Cs3PuF7 (space group Cm, monoclinic)
functional: DFT-HSE06
theoretical least direct gap: 4.10 eV

Na2LiCaCl5 (space group Cmc21, orthorhombic)
functional: r²SCAN+rVV10
theoretical least direct gap: 5.73 eV

K3Tm2BiTe6 (space group C2/m, monoclinic)
functional: DFT-HSE06
remark: 4f levels left out
theoretical least direct gap: 2.99 eV

C10H18OS4 (space group P21, monoclinic)
functional: r²SCAN+rVV10
theoretical least direct gap: 3.35 eV

Fr2AgAuCl6 (space group I4/mmm)
functional: r²SCAN+rVV10
theoretical least direct gap: 0.66 eV
theoretical band gap with spin-orbit coupling: 0.60 eV
theoretical least direct gap with spin-orbit coupling: 0.68 eV

hexagonal Pr2O3
functional: DFT-r2SCAN
remark: 4f levels left out
theoretical least direct gap: 4.50 eV

Tl3Ce3NpSe8 (space group R-3m, rhombohedral)
functional: r²SCAN+rVV10
theoretical least direct gap: 0.16 eV
theoretical band gap with spin-orbit coupling: 0.13 eV

ScIn2VO6 (space group R3, rhombohedral)
functional: DFT-HSE06
theoretical least direct gap: 2.65 eV